Simulation summary

| Crystal | Symmetry | Functional | Calculated excess of the optical onset over the energy gap [eV] | Direct absorption edge (α = 10 μm⁻¹) [eV] | Absorption coefficient at 589 nm from direct transitions [per μm] | Maximum theoretical PV efficiency for a 0.5-micrometer-thick absorber (direct absorption only) [%] |
|---|---|---|---|---|---|---|
| Bi4Mg(P2O7)4 | P1, No. 1 | r2SCAN shifted to the HSE06 gap | 0.04 | 3.51 | 2.9 | 24.8 |
| (C6H12N10)Cl2 | P-1, No. 2 | r2SCAN+rVV10 shifted to the HSE06 gap | 0.17 | 3.18 | 0.00 | 2.7 |
| Zn2V3O8 | P-1, No. 2 | r2SCAN+U shifted to the HSE06 gap | 0.11 | 4.25 | 0.00 | 8.2 |
| AcIn2PuTe4 | P2/m | r2SCAN+rVV10 shifted to the HSE06 gap | 0.36 | 1.56 | 5.2 | 21.3 |